First-principles data

formula, case, method, remark, Ru 3d5/2 core-electron binding energy (CEBE) from EF on a scale anchored to one measured line [eV], Ru 3d5/2 binding energy shift relative to the substrate peak [eV]
Ru(0001) slab with an ordered (2×2) overlayer of O adatoms in threefold hcp positions (¼ monolayer), "surface Ru atom (bonded to 9 Ru, and to O of the adsorbate; 1.2 Å below the adsorbate-free surface's top heavy atom) beside intact adsorbed MeSO3H, coverage = 0.99/nm2", RPBE ΔSCF on r²SCAN+rVV10 geometries, "its lab check passed, but had no case like this; at best metastable, as a reacted form is lower", 279.73, -0.26